Simulation summary

zinc-blende SiGe [F-43m], interstitial Si, an ordered alloy, charge +2, Td symmetry; RPBE at r²SCAN's lattice (remark: further local modes may be missing); average distance between the defect Si atom and 4 neighboring Si atoms (64-site supercell, single k-point) 2.483 Å
Si, pair made of the silicon self-interstitial and a substitutional germanium atom (Siᵢ–Ge_{Si}), q = +2, C2v; PBEsol at r²SCAN's lattice; average distance between the defect Si atom and 4 neighboring Si atoms (64-site supercell, single k-point) 2.469 Å
4H-SiC, pair made of a vacancy on the carbon sublattice and antisite silicon on the carbon sublattice (V_{C}–Si_{C}), 4H, q = +2, C1 defect symmetry; r²SCAN; average Si–Si bond length over 4 bonds to the defect Si 2.175 Å; total spin moment m_spin 0 μ_B